{"formula": "low-density amorphous InGaZnO4 (5.53 g/cm³)", "case": "Zn atom (neighbours O at 1.94, 2.15 and 2.26 Å; H at 1.62 Å; nearest metal Zn at 2.80 Å; 1.34 Å from the defect) at an O vacancy holding one H (charge 0; as H on metal; the missing O was bonded to 1 In and 2 Zn; nearest metals Zn at 1.3 Å, Zn at 2.1 Å, In at 2.1 Å, Ga at 3.1 Å and Zn at 3.7 Å)", "xc": "r2SCAN", "remark": "a learned potential made the glass; it may ionize in a larger cell; this form is never the stable one in HSE06", "N_s↑ − N_s↓ in the atom's PAW sphere [electrons]": 0.015, "p-projected spin density integrated over the atomic PAW sphere [electrons]": 0.027, "d component of the site-projected spin magnetisation (PAW sphere) [electrons]": 0.014}